{"compound": "D019 Ti3In", "space_group": "P63/mmc", "method": "linear response in r2SCAN", "electron-phonon coupling parameter λel-ph": 0.31}
{"compound": "GaSr2H7", "space_group": "P42/m", "method": "the Bethe-Salpeter equation (on r2SCAN's bands)", "Eb^BSE (lowest singlet exciton) [eV]": 0.349, "first bright exciton energy above S1 [meV]": 47, "energy spacing from the lowest singlet exciton (S1) to the first nondark one [meV]": 47, "total oscillator strength f_tot of the first bright exciton [per nm³]": 0.24, "oscillator strength of the first bright exciton along its strongest polarization direction [per nm³]": 0.7, "exciton singlet–triplet splitting [meV]": 157.6}